1. Au₂K₂S₄Sn (space group P1̄): r²SCAN lattice constant b 8.258 Å, lattice constant c 9.183 Å, cell angle α 72.21 degrees, cell angle β 82.59 degrees